compound; case; functional; r(Si–O) (newly formed bond, product) [Å]; r(Si–H) (newly formed bond, product) [Å]
(NH2 + H)/Si(100)-(2×1) (one pair on each dimer, every NH2 on the same side of the row); etch step (*Si)2(*SiH)Si(NH2) + H2O(g) → (*Si)2Si(NH2)(OH) + *SiH2 (H2O breaking the Si-Si dimer bond), 1.18 nm² surface cell; r2SCAN+rVV10; 1.66; 1.48